DFT results

[mBEEF] CaAs (space group P-62m), -0.5% uniaxial strain along [0001]: calculated smallest valence-to-conduction band gap at the same k-point = 1.386 eV